First-principles data

When an isolated slab with 6 metal-atom layers built from bulk P21/c HfO₂ in the (1̄11) orientation (bare, defects per 44 Å²: 1 Be on Hf and 1 V_O, dopant position: cation layer 2 (surface = 1)) is calculated with LDA on r²SCAN+rVV10 geometries (remark: the same calculation in r2SCAN+rVV10 missed its lab check), the segregation energy from the film's middle (negative if favorable) is -0.301 eV per Be.